rev-vdW-DF2 run on the reaction Si3H8* → SiH3SiH2* + SiH3* on Si-terminated C54-TiSi2(111) (remark: an earlier saddle may be higher; it probably has a faster way to split) finished: Si–Si distance at the transition state (breaking bond) = 3.38 Å, imaginary frequency of the transition state (magnitude, rigid slab) = 131 1/cm, net adsorbate charge at the transition state from Bader analysis = -0.42 e, ZPVE correction to the forward barrier height = 0.01 eV
r²SCAN+rVV10 run on single Nb atom on freestanding pristine monolayer 1T-SnS₂ (remark: this method missed its lab check; may not be converged) finished: E_bind at the most favourable binding site, free-atom reference, positive when bound = 7.53 eV, transition-state energy for penetration relative to the free atom = -3.61 eV, adsorption energy at the most stable site relative to bulk Nb, negative if more stable than the bulk = -0.77 eV, transition-state energy for passing through the sheet, relative to bulk Nb = 3.15 eV
r²SCAN ΔSCF on HSE06 geometries run on Si3N4 on the polar faces of Al0.25Ga0.75N, Si atom (bonded to 4 N at 1.71 to 1.78 Å; 5.9 Å from the defect's centre; 5.0 Å into the amorphous Si3N4 from the interface at the N face (000-1) of Al0.25Ga0.75N) at interstitial H (charge +1; 1.5 Å into the amorphous Si3N4 from the interface at the metal face (0001) of Al0.25Ga0.75N) in a stack (remark: atoms' shifts narrowly missed their lab check; one small model of the interface; the frozen core made Si's shifts 12% too large in test molecules) finished: Si 2p XPS peak shift toward higher binding energy from the average position inside the amorphous Si₃N₄ before the defect is introduced = 0.26 eV
HSE06 ΔSCF run on SiO2 on Si(111), Si atom (bonded to 1 H at 1.53 Å, 1 O at 1.72 Å and 3 Si at 2.33 to 2.50 Å; bonded to the added H; 0.4 Å into the Si from the interface) at interstitial H (charge -1; 0.5 Å into the amorphous SiO2 from the interface) in a stack (remark: atoms' shifts narrowly missed their lab check; one small model of the interface; the frozen core made Si's shifts 12% too large in test molecules) finished: Si 2p CLS vs. the same atom with the defect absent = -0.95 eV